Calculated properties

Formula  Symmetry  Functional  Heat of formation [eV atom⁻¹]
TiTaC  Pnma  DFT (r2SCAN)  -0.7